Ba3Y2O6 (I4/mmm, No. 139) was studied in r2SCAN meta-GGA, where its DOS effective mass of electrons mde equals 2.30 m₀, its hole density-of-states effective mass equals 2.72 m₀, its minimum CB to CB+1 separation ΔE_min around the CBM equals 1.93 eV, its lightest principal electron mass equals 0.88 m₀, its magnitude of the exchange splitting of the conduction band edge equals 0.00 eV and its energy separation to the next conduction band at the CBM equals 2.02 eV.
PbYCuS3 (Pnma, No. 62) was studied in r2SCAN meta-GGA, where its calculated band-gap energy equals 1.89 eV.
Within r²SCAN+U, Fe3CrV4O16 (C2) is found to have a magnetic moment per atom of 0.00 Bohr magnetons per atom.
MgZn2O3 (Cmc2_1, No. 36) was studied in r²SCAN+rVV10, where its shear modulus equals 43 GPa and its modulus of elasticity in tension equals 118 GPa.
Within r²SCAN, against HSE06's band edges, the point defect Pd_{i} in AgAsS (Pnma, No. 62) is found to have an EC − ED of 0.60 eV and an ionization energy of the deepest defect level, measured from the nearer band edge of 0.00 eV.
Within HSE06, as a correction to r²SCAN+rVV10, the (110) facet of zinc-blende MgSe (F-43m, No. 216) is found to have an IP_HSE06 of 6.89 eV and an electron affinity (EA) from the HSE06 hybrid functional of 3.22 eV.
K2NiAs2 (Cmcm, No. 63) was studied in r2SCAN meta-GGA, where its density equals 3.62 g/cm3, its energy above the convex hull of competing phases equals -26 meV per atom and its cohesion energy equals 2.95 eV/atom.
La8HoSc7O24 (P-1, No. 2) (treated as non-magnetic) was studied in HSE06 hybrid DFT, where its density equals 6.08 g/cm3.